* unmodified GaN (101̄0) surface, ordered monolayer of the thiol C2H6S (R-SH → RS* + H*, R = ethyl, H* on a surface anion), 3.04 molecules per square nanometre, with 1 in the computational cell: optB88-vdW on rev-vdW-DF2 geometries (remark: this kind of calculation missed its lab check; such changes were mostly too negative) work function change upon coating (vacuum level shift, no band bending) -0.32 eV
* amorphous oxide with a metal composition of In:Ga:Zn = 1:3:6, O atom (bonded to 4 Zn; 3.50 Å from the defect) at an O vacancy (charge +2; the missing O was bonded to 1 Ga and 2 Zn; nearest metals Zn at 1.8 Å, Ga at 2.4 Å, Zn at 2.5 Å, Zn at 2.7 Å and Ga at 2.8 Å): r2SCAN (remark: such values missed their lab check; a learned potential made the glass; includes a lasting rearrangement of the glass) C_Q (e²qQ/h) of ¹⁷O -2.74 MHz, EFG tensor asymmetry 0.46
* Si₃H₈* → SiH₃SiH₂* + SiH₃* on the (111) face of NiSi, Ni/Si-terminated, with 2.6 PF₃ nm⁻² preadsorbed, slab cell with a surface area of 1.16 nm²: harmonic transition-state theory on optB88-vdW//rev-vdW-DF2 (remark: the same calculation in rev-vdW-DF2 missed its lab check on clean surfaces' barriers; an adsorbed state may be short-lived; the layer rearranges into a higher form than its reference, and a lower one may exist; a lower path, on which other bonds change too, may exist) log10 of the rate constant of the forward reaction in s⁻¹ at 200 °C -1.7, log10 of the rate constant of the forward reaction in s⁻¹ at 300 °C 0.5, log10 of the rate constant of the forward reaction in s⁻¹ at 400 °C 2.1
* aqueous cleavage of the Ge-O bond of Ge(GeH3)(OH)2-OGeH3 (a cluster model of germanium's native oxide) by H2O2 (keeping its O-O bond), associative attack at 1 molar etchant, with 3 more water molecules included explicitly: ωB97M-V/C-PCM//B3LYP-D4 (remark: this method missed its lab check; in ωB97M-V/SMD it lies below a neighboring minimum, so is no barrier from that side) Gibbs free energy of the first transition state (Ge-O bond formation and 2 H transfers) relative to the separated reactants at 25 °C 75.4 kJ/mol, TS2 free energy referenced to the free reactants (H-transfer step, T = 25 °C) 67.5 kJ/mol, Gibbs energy ΔG of the Ge–O bond-breaking transition state TS3 at 25 °C referenced to infinitely separated reactants 37.5 kJ/mol